SiC [P6<sub>3</sub>mc], As_Si at a single Shockley stacking fault (1SSF) of type (4,2) on (0001), 6H polytype, Zhdanov numbers counted towards the Si face, charge +1; PBEsol on r²SCAN geometries (remark: not checked against measurements); dopant segregation energy at the site closest to the fault plane, taken from the side of the polar fault with the lower dopant energy, negative values meaning segregation is favored 0.050 eV; minimum segregation energy over sites near the planar fault, for the side of the polar fault on which the defect has the lower energy, negative if bound to the fault 0.005 eV